DFT results

At the r²SCAN, against HSE06's band edges level, Ge on N's site in CuBC4N4 (P-43m) shows a defect's acceptor level, above the valence-band top of 2.61 eV, a defect's deepest level, from the nearer band edge of 2.22 eV, a peak of the defect's emission of 2.48 eV and a defect's classical barrier to capture of 11.61 eV.